Simulation summary

| Crystal | Symmetry | Method | Result |
|---|---|---|---|
| Li₃BeF₅ | #129 | r²SCAN | ρ_calc 2.52 g/cc; E_coh 4.70 eV atom⁻¹ |
| Hf₃Pd₂CuAl₃ | #189 | r²SCAN | ρ_calc 9.74 g/cc; energy relative to the most stable decomposition products 9 meV/atom; E_coh 5.30 eV atom⁻¹; total DOS at the Fermi energy 0.40 per eV per atom |
| LiSc2Rh | Fm-3m | r²SCAN | ρ_calc 4.74 g/cc; E_coh 4.32 eV atom⁻¹; total DOS at the Fermi energy 0.587 per eV per atom |
| CrNiRh | Cmcm | r²SCAN | ρ_calc 9.47 g/cc; energy relative to the most stable decomposition products 53 meV/atom; E_coh 4.57 eV atom⁻¹; total DOS at the Fermi energy 1.01 per eV per atom |
| Zr2Cu3Be14 | R-3m | r²SCAN | ρ_calc 4.31 g/cc; energy relative to the most stable decomposition products 18 meV/atom; E_coh 4.24 eV atom⁻¹; total DOS at the Fermi energy 0.29 per eV per atom |
| RbYbBr3 | Pnma | r²SCAN | ρ_calc 4.71 g/cc; energy relative to the most stable decomposition products -18 meV/atom; E_coh 3.50 eV atom⁻¹ |
| CdFeF₅ | #71 | r²SCAN | ρ_calc 4.32 g/cc; energy relative to the most stable decomposition products 42 meV/atom; E_coh 3.97 eV atom⁻¹ |
| CsBi₂CdO₆ | #2 | r²SCAN+rVV10 | ρ_calc 6.00 g/cc; energy relative to the most stable decomposition products 75 meV/atom; E_coh 3.62 eV atom⁻¹ |